1. monoclinic Ca3Co2O12V3 in C2/c: r²SCAN+U modulus of elasticity in shear 55 GPa, Young's modulus 144 GPa